Simulation summary

When CsCaScF₆ (space group P6̄) is calculated with LDA (remark: doubtful: it includes the strain energy of another functional's geometry), the formation energy from the elements is -3.83 eV per atom.

When TaNbGe₂Si₂ (space group C2/m) is calculated with optB88-vdW, the formation energy from the elements is -0.14 eV per atom.

We ran r2SCAN on VRuFe4 (space group F-43m) (remark: doubtful) and found that its formation energy from the elements is 0.04 eV per atom.

When Ta₂NbWRu₂ (space group Cmmm) is calculated with optPBE-vdW, the formation energy from the elements is -0.27 eV per atom.

We ran vdW-DF on TiMnPb (space group P63/mmc) (remark: doubtful: it includes the strain energy of another functional's geometry) and found that its formation energy from the elements is 0.19 eV per atom.

We ran HSE06 on SnAg4In3 (space group P-6m2) and found that its formation energy from the elements is 0.05 eV per atom.

We ran optPBE-vdW on Hf₂TaAlC₄ (space group Pmmm) and found that its formation energy from the elements is -0.60 eV per atom.

We ran r2SCAN+rVV10 on Ru₄PtAl₅ (space group P4/mmm) and found that its formation energy from the elements is -0.81 eV per atom.

We ran PBEsol on Ag₂ZnSiSeS₃ (space group P1) and found that its formation energy from the elements is -0.47 eV per atom.

We ran rVV10 on Ca₄BiTeSBr (space group I4̄m2) and found that its formation energy from the elements is -1.66 eV per atom.

We ran PBEsol on Y₂LuRu₂In (space group I4/mmm) and found that its formation energy from the elements is -0.41 eV per atom.

When GaAl₂In₂BAs₆ (space group Cm) is calculated with PBEsol, the formation energy from the elements is -0.15 eV per atom.

When Cd₂GeO₄ (space group C2/m) is calculated with LDA, the formation energy from the elements is -1.54 eV per atom.

When Ag2HgGeS3Te (space group Cm) is calculated with PBEsol, the formation energy from the elements is -0.18 eV per atom.

When HfZrCSe (space group P6₃mc) is calculated with PBEsol, the formation energy from the elements is -1.30 eV per atom.

When NbIrGa (space group P6̄2m) is calculated with LDA (remark: doubtful: it includes the strain energy of another functional's geometry), the formation energy from the elements is -0.58 eV per atom.